{"formula": "NbO8Ta2Ti", "sg": "Imm2, no. 44", "case": "(010) surface plane, d_slab = 6.9 Å", "xc": "PBEsol", "electron work function [eV]": 3.88}
{"formula": "CHfNNb", "sg": "P3m1, no. 156", "case": "(11-20) surface plane, d_slab = 9.3 Å", "xc": "PBEsol", "electron work function [eV]": 3.87}
{"formula": "FeBi2Se4", "sg": "R-3m", "case": "sheet, 1 layer", "xc": "rev-vdW-DF2", "electron work function [eV]": 5.09}
{"formula": "B20 NiSi", "sg": "P213", "case": "(001) surface, 4.5 Å film", "experiment": "NiSi (Pnma): work function 4.84 eV", "xc": "PBEsol", "electron work function [eV]": 4.76}